With HSE06 + spin-orbit coupling, we obtain for the AlAs₁₋ₓSbₓ (x = 0.25)/Ge heterojunction, coherently strained to (110)-oriented ZnSe₀.₉₃₇₅Te₀.₀₆₂₅ an E_v(first layer) - E_v(second layer) of -0.780 eV, a calculated band gap of the first layer of 1.343 eV and a calculated band gap of the second layer of 0.641 eV. Calculations on NiAl/AlGaAs₂(110) with r2SCAN with HSE06 band edges (remark: this method failed a lab check: a barrier's change between two contacts on one III–V crystal; this method failed a lab check: a barrier's change between two nitrides or other such compounds on Si or Ge) yield an E_c − E_F at the interface of 0.70 eV and an E_F − E_v at the interface of 1.04 eV. Calculations on amorphous Al0.5Zr0.5O1.07N0.46 on GaN with r2SCAN with hybrid band edges (remark: a learned potential made the glass) yield a valence band offset (hole barrier) of 0.116 eV. Calculations on Cu as an interstitial at the interface of Si0.5Ge0.5 on Si(111) (1.95×10¹⁴ per cm²) with DFT-HSE06 (remark: another sort of site lies lower; the alloy is an ordered stand-in) yield a segregation energy relative to bulk silicon of 0.00 eV, a ΔE_seg (Si₀.₅Ge₀.₅ bulk → interface) of -0.20 eV and an E(impurity in Si₀.₅Ge₀.₅) − E(impurity in Si) of 0.20 eV. With r2SCAN+rVV10 with HSE06 band edges, we obtain for orthorhombic SrH₂(001) on tetragonal MgH₂(110) an E_v(film) - E_v(substrate) of 0.93 eV and an E_c(film) - E_c(substrate) of 0.26 eV. With DFT-r2SCAN, we obtain for SrVO₃/AlN(101̄0) a specific interfacial energy of 0.07 J m-2. Calculations on tetragonal Zr₃Te(100)/tetragonal Ga₂AsP(100) [zincblende (110)] with r2SCAN+rVV10 (remark: this method failed a lab check: work of separation) yield an ideal work of separation (W_sep) of 2.25 J m-2. Calculations on IrGe/AlGaN₂(0001) with r2SCAN with HSE06 band edges (remark: this method failed its lab check) yield an E_c − E_F at the interface of 1.98 eV and an E_F − E_v at the interface of 2.21 eV. Calculations on N substituting for Si at the WSi₂(110)/Si(001) interface (1.12×10¹⁴ per cm²) with DFT-HSE06 (remark: another sort of site lies lower; an idealized interface; the same calculation in r2SCAN failed its lab check) yield a ΔE_seg (WSi₂ bulk → interface) of -3.43 eV. Calculations on Zn0.1875Mg0.8125S0.875Se0.125/Zn0.9375Mg0.0625Se on GaAs(001) with HSE06 + spin-orbit coupling yield an E_c(second layer) - E_c(first layer) of -0.401 eV, an E_v(first layer) - E_v(second layer) of -1.186 eV, a calculated band gap of the first layer of 3.958 eV and a calculated band gap of the second layer of 2.371 eV. Calculations on TiC/3C-SiC(110) with DFT-r2SCAN yield a specific interfacial energy of 1.83 J m-2. Calculations on PdGa₅/ZnO(101̄0) with r2SCAN with HSE06 band edges (remark: this method failed its lab check) yield an E_c − E_F at the interface of 0.00 eV and an E_F − E_v at the interface of 2.50 eV. With r2SCAN+rVV10, we obtain for tetragonal MoO₂(100)/β-TeO₃(011̄2) a shortest interfacial contact distance of 1.68 Å and an interface dipole of -2.71 eV. Calculations on a vertical MoₓW₁₋ₓS₂ (x = 0.75)/WSSe heterostructure of monolayers with r2SCAN+rVV10 yield a binding energy between the layers of 18.02 meV/Å², an interlayer spacing of 3.50 Å and an interface dipole of 0.082 eV. Calculations on crystalline Hf₃Cd/amorphous Al₂O₃, with 7 interfacial O atoms per nm² with DFT-r2SCAN (remark: a learned potential made the glass) yield a work function Φ of the detached electrode of 3.910 eV and an unrelaxed interfacial separation energy per unit area of 2.633 J m-2. Calculations on P-6m2 TaN(10-11) on R3m BaTiO3(11-20) with r2SCAN+rVV10 yield a shortest interfacial contact distance of 1.91 Å and an interface dipole of 0.56 eV. Calculations on cubic AlAs(110)/cubic K₂Se(110) with r2SCAN+rVV10 yield an ideal work of separation (W_sep) of 0.69 J m-2, a shortest interfacial contact distance of 2.43 Å and an interface dipole of 2.56 eV. Calculations on amorphous Be0.8La0.2O1.1 on GaN with r2SCAN with hybrid band edges (remark: a learned potential made the glass; this method failed a lab check: barrier for electrons) yield a conduction band offset (insulator relative to the semiconductor) of 2.458 eV. With HSE06 + spin-orbit coupling, we obtain for the In₀.₀₆₂₅Ga₀.₉₃₇₅As₀.₅P₀.₅/In₀.₃₁₂₅Al₀.₆₈₇₅As₀.₃₇₅P₀.₆₂₅ heterojunction, coherently strained to (001)-oriented GaAs an E_c(second layer) - E_c(first layer) of -0.092 eV, an E_v(first layer) - E_v(second layer) of 0.457 eV, a calculated band gap of the first layer of 1.662 eV and a calculated band gap of the second layer of 2.026 eV. With r2SCAN+rVV10, we obtain for K(110) on TiSi-ended Ti5Si3(0001) (Mn5Si3 structure) a separation work of 0.92 J m-2, a work of adhesion W_ad (at most 2γ_metal) of 0.26 J m-2, a wetting angle θ of 0 ° and an interfacial separation of 2.65 Å. Calculations on a 4H-SiC channel with an amorphous Nd₂O₃ dielectric with dielectric-dependent PBE0 (remark: a learned potential made the glass; 4f levels left out) yield a calculated E_g (insulator) of 4.953 eV. Calculations on tetragonal TlInSe₂(110)/zircon-type ZrSiO₄(100) with r2SCAN+rVV10 yield an ideal work of separation (W_sep) of 0.35 J m-2, a shortest interfacial contact distance of 2.73 Å and an interface dipole of 0.03 eV. Calculations on tetragonal AgInS₂(110) on tetragonal AgInSe₂(110), coincidence cell 2 with DFT-HSE06 (remark: not checked against measurements) yield an E_v(film) - E_v(substrate) of -0.37 eV and an E_c(film) - E_c(substrate) of 0.19 eV. With DFT-r2SCAN, we obtain for VB/Si(111) a specific interfacial energy of 1.97 J m-2.